DFT results

Calculations on an O atom (of a hydroxyl; neighbours Zn at 2.03 Å (which has 4 O), In at 2.21 Å (5 O), In at 2.38 Å (7 O); H at 0.969 Å; 0.97 Å from the defect) at an O vacancy holding two H (charge +2; as one H on metal and a hydroxyl; the missing O was bonded to 3 In and 1 Zn; nearest metals Zn at 1.8 Å, In at 2.1 Å, In at 2.4 Å, In at 2.4 Å and Ga at 3.8 Å) in a-InGaZnO (In:Ga:Zn = 2:1:1) with r2SCAN meta-GGA (remark: not checked against measurements; a learned potential made the glass; without the cell's charged background, about 0.2 eV higher per unit of positive charge; with the core hole its sign may differ) yield an initial-state contribution to the O 1s binding energy shift from the average over O atoms in the defect-free film of 1.14 eV and an O 1s binding energy shift without final-state effects, relative to the same atom in the absence of the defect of 1.86 eV.
With r2SCAN meta-GGA, we obtain for an O atom (bonded to 3 In; 3.50 Å from the defect) at an O vacancy holding two H (charge +2; as one H on metal and a hydroxyl; the missing O was bonded to 3 In; nearest metals In at 2.1 Å, In at 2.1 Å, In at 2.3 Å, In at 3.4 Å and In at 3.6 Å) in amorphous ternary oxide containing indium and zinc in a mole ratio of 5 to 1 (remark: not checked against measurements; a learned potential made the glass; includes a lasting rearrangement of the glass; without the cell's charged background, about 0.2 eV higher per unit of positive charge; with the core hole its sign may differ) an initial-state contribution to the O 1s binding energy shift from the average over O atoms in the defect-free film of -0.60 eV and an O 1s binding energy shift without final-state effects, relative to the same atom in the absence of the defect of -0.12 eV.
With r2SCAN meta-GGA, we obtain for an O atom (bonded to 2 In and 2 Zn; 3.63 Å from the defect) at an O vacancy holding two H (charge +2; as one H on metal and a hydroxyl; the missing O was bonded to 2 In and 2 Zn; nearest metals Zn at 1.9 Å, In at 2.0 Å, In at 2.3 Å, Zn at 3.0 Å and Zn at 3.5 Å) in amorphous In-Zn oxide (In:Zn = 1:2) (remark: not checked against measurements; a learned potential made the glass; without the cell's charged background, about 0.2 eV higher per unit of positive charge; with the core hole its sign may differ) an initial-state contribution to the O 1s binding energy shift from the average over O atoms in the defect-free film of 0.19 eV and an O 1s binding energy shift without final-state effects, relative to the same atom in the absence of the defect of 0.04 eV.
Calculations on an O atom (neighbours Ga at 1.87 Å (which has 4 O), Ga at 1.92 Å (5 O), In at 2.09 Å (5 O); 2.91 Å from the defect) at an O vacancy (charge 0; the missing O was bonded to 2 In and 1 Ga; nearest metals In at 1.4 Å, Ga at 1.7 Å, In at 2.2 Å, Ga at 3.7 Å and Ga at 3.7 Å) in am-InGaZnO4 with r2SCAN meta-GGA (remark: not checked against measurements; a learned potential made the glass; with the core hole its sign may differ) yield an initial-state contribution to the O 1s binding energy shift from the average over O atoms in the defect-free film of 0.15 eV and an O 1s binding energy shift without final-state effects, relative to the same atom in the absence of the defect of 0.41 eV.
With r2SCAN meta-GGA, we obtain for an O atom (bonded to 3 In and 1 Zn; 2.98 Å from the defect) at an O vacancy (charge +2; the missing O was bonded to 3 In and 1 Zn; nearest metals Zn at 1.9 Å, In at 2.3 Å, In at 2.6 Å, In at 2.7 Å and In at 3.2 Å) in amorphous ternary oxide containing indium and zinc in a mole ratio of 2 to 1 (remark: not checked against measurements; a learned potential made the glass; without the cell's charged background, about 0.2 eV higher per unit of positive charge; with the core hole its sign may differ) an initial-state contribution to the O 1s binding energy shift from the average over O atoms in the defect-free film of 0.03 eV and an O 1s binding energy shift without final-state effects, relative to the same atom in the absence of the defect of 0.01 eV.
With r2SCAN meta-GGA, we obtain for an O atom (bonded to 1 In, 1 Ga and 2 Zn; 3.83 Å from the defect) at interstitial H (charge -1; as H on metal; nearest metals Zn at 1.7 Å, Zn at 1.9 Å, In at 2.2 Å, Zn at 2.7 Å and Ga at 3.5 Å) in a-InGaZnO (In:Ga:Zn = 1:1:2) (remark: not checked against measurements; a learned potential made the glass; usually not the lowest form at this charge; without the cell's charged background, about 0.2 eV higher per unit of positive charge; with the core hole its sign may differ) an initial-state contribution to the O 1s binding energy shift from the average over O atoms in the defect-free film of -0.19 eV and an O 1s binding energy shift without final-state effects, relative to the same atom in the absence of the defect of -0.09 eV.
With r2SCAN meta-GGA, we obtain for an O atom (bonded to 2 In and 1 Ga; 2.39 Å from the defect) at interstitial H (charge -1; as H on metal; nearest metals Ga at 1.8 Å, In at 1.8 Å, Zn at 2.5 Å, In at 2.8 Å and Ga at 2.8 Å) in amorphous In-Ga-Zn oxide (In:Ga:Zn = 4:2:3) (remark: not checked against measurements; a learned potential made the glass; usually not the lowest form at this charge; without the cell's charged background, about 0.2 eV higher per unit of positive charge; with the core hole its sign may differ) an initial-state contribution to the O 1s binding energy shift from the average over O atoms in the defect-free film of 0.21 eV and an O 1s binding energy shift without final-state effects, relative to the same atom in the absence of the defect of -0.19 eV.
With r2SCAN meta-GGA, we obtain for an O atom (bonded to 1 In, 1 Ga and 1 Zn; 3.33 Å from the defect) at interstitial H (charge -1; as H on metal; nearest metals Zn at 1.7 Å, In at 2.0 Å, Ga at 2.9 Å, Zn at 2.9 Å and Zn at 3.2 Å) in a-InGaZnO (In:Ga:Zn = 3:1:2) (remark: not checked against measurements; a learned potential made the glass; usually not the lowest form at this charge; without the cell's charged background, about 0.2 eV higher per unit of positive charge; with the core hole its sign may differ) an initial-state contribution to the O 1s binding energy shift from the average over O atoms in the defect-free film of 0.05 eV and an O 1s binding energy shift without final-state effects, relative to the same atom in the absence of the defect of 0.13 eV.
With r2SCAN meta-GGA, we obtain for an O atom (bonded to 1 Ga and 2 Zn; to 1 Ga and 3 Zn without the defect; 2.92 Å from the defect) at an O vacancy holding two H (charge 0; as two H on metals; the missing O was bonded to 2 Ga and 1 Zn; nearest metals Ga at 1.8 Å, Zn at 1.9 Å, Ga at 2.2 Å, Zn at 3.2 Å and Ga at 3.2 Å) in amorphous ternary oxide containing gallium and zinc in a mole ratio of 1 to 1 (remark: not checked against measurements; a learned potential made the glass; with the core hole its sign may differ) an initial-state contribution to the O 1s binding energy shift from the average over O atoms in the defect-free film of -0.24 eV and an O 1s binding energy shift without final-state effects, relative to the same atom in the absence of the defect of -0.43 eV.
With r2SCAN meta-GGA, we obtain for an O atom (bonded to 1 In, 1 Ga and 2 Zn; 2.77 Å from the defect) at interstitial H (charge -1; as H on metal; nearest metals Zn at 1.6 Å, Zn at 1.8 Å, In at 2.9 Å, Zn at 3.0 Å and In at 3.3 Å) in a-InGaZnO (In:Ga:Zn = 1:1:4) (remark: not checked against measurements; a learned potential made the glass; usually not the lowest form at this charge; without the cell's charged background, about 0.2 eV higher per unit of positive charge; with the core hole its sign may differ) an initial-state contribution to the O 1s binding energy shift from the average over O atoms in the defect-free film of -0.14 eV and an O 1s binding energy shift without final-state effects, relative to the same atom in the absence of the defect of -0.09 eV.
With r2SCAN meta-GGA, we obtain for an O atom (bonded to 2 Ga and 1 Zn; 3.52 Å from the defect) at interstitial H (charge +1; as a hydroxyl; nearest metals In at 2.7 Å, In at 2.8 Å, In at 2.9 Å, In at 3.0 Å and In at 3.1 Å) in a-InGaZnO (In:Ga:Zn = 4:1:1) (remark: not checked against measurements; a learned potential made the glass; includes a lasting rearrangement of the glass; without the cell's charged background, about 0.2 eV higher per unit of positive charge; with the core hole its sign may differ) an initial-state contribution to the O 1s binding energy shift from the average over O atoms in the defect-free film of 0.23 eV and an O 1s binding energy shift without final-state effects, relative to the same atom in the absence of the defect of -0.04 eV.
Calculations on an O atom (neighbours In at 2.10 Å (which has 5 O), Zn at 2.12 Å (4 O), In at 2.15 Å (6 O), In at 2.18 Å (5 O); 2.73 Å from the defect) at interstitial H (charge -1; as H on metal; nearest metals Zn at 1.7 Å, Zn at 1.9 Å, In at 2.5 Å, Zn at 2.6 Å and Zn at 2.7 Å) in amorphous In-Zn oxide (In:Zn = 1:5) with r2SCAN meta-GGA (remark: not checked against measurements; a learned potential made the glass; usually not the lowest form at this charge; without the cell's charged background, about 0.2 eV higher per unit of positive charge; with the core hole its sign may differ) yield an initial-state contribution to the O 1s binding energy shift from the average over O atoms in the defect-free film of 0.41 eV and an O 1s binding energy shift without final-state effects, relative to the same atom in the absence of the defect of 0.52 eV.
With r2SCAN meta-GGA, we obtain for an O atom (bonded to 4 Zn; 3.28 Å from the defect) at an O vacancy (charge 0; the missing O was bonded to 4 Zn; nearest metals Zn at 1.5 Å, Zn at 1.5 Å, Zn at 1.8 Å, Ga at 2.9 Å and Zn at 3.0 Å) in amorphous ternary oxide containing gallium and zinc in a mole ratio of 1 to 2 (remark: not checked against measurements; a learned potential made the glass; with the core hole its sign may differ) an initial-state contribution to the O 1s binding energy shift from the average over O atoms in the defect-free film of -0.53 eV and an O 1s binding energy shift without final-state effects, relative to the same atom in the absence of the defect of -0.13 eV.
Calculations on an O atom (bonded to 2 Ga and 1 Zn; to 1 In, 2 Ga and 1 Zn without the defect; 3.04 Å from the defect) at interstitial H (charge -1; as H on metal; nearest metals Zn at 1.6 Å, In at 1.9 Å, Ga at 2.8 Å, In at 2.9 Å and In at 2.9 Å) in a-InGaZnO (In:Ga:Zn = 1:2:1) with r2SCAN meta-GGA (remark: not checked against measurements; a learned potential made the glass; usually not the lowest form at this charge; without the cell's charged background, about 0.2 eV higher per unit of positive charge; with the core hole its sign may differ) yield an initial-state contribution to the O 1s binding energy shift from the average over O atoms in the defect-free film of -0.27 eV and an O 1s binding energy shift without final-state effects, relative to the same atom in the absence of the defect of -0.49 eV.
With r2SCAN meta-GGA, we obtain for an O atom (bonded to 3 Ga; 2.44 Å from the defect) at an O vacancy holding two H (charge +2; as one H on metal and a hydroxyl; the missing O was bonded to 3 Ga; nearest metals Ga at 2.0 Å, Ga at 2.2 Å, Ga at 2.6 Å, Ga at 3.2 Å and Ga at 3.4 Å) in amorphous ternary oxide containing indium and gallium in a mole ratio of 1 to 5 (remark: not checked against measurements; a learned potential made the glass; without the cell's charged background, about 0.2 eV higher per unit of positive charge; with the core hole its sign may differ) an initial-state contribution to the O 1s binding energy shift from the average over O atoms in the defect-free film of 1.02 eV and an O 1s binding energy shift without final-state effects, relative to the same atom in the absence of the defect of 0.44 eV.
Calculations on the model's only O atom bonded to one Al, one Ga and one Si in the amorphous SiO2 in a stack of SiO2/Al0.25Ga0.75N (polar faces) with PBEsol on HSE06 geometries (remark: atoms' shifts narrowly missed their lab check; one small model of the interface) yield an initial-state ΔE_B(O 1s) relative to the mean E_B inside amorphous SiO2 of 0.86 eV.